Calculations on Ti4CuAlN2 (No. 187) with DFT (PBEsol) (remark: without LO-TO splitting) yield a maximum zone-center phonon frequency (no LO-TO splitting) of 613 cm⁻¹.